Simulation summary

O1 Zn1, B at the O position (BO) by HSE06 (remark: this charge state isn't settled) => dNN(B–O) at q = +5 1.39 Å, B off-site displacement, q = +5 3.07 Å, B off-site displacement, q = +3 3.11 Å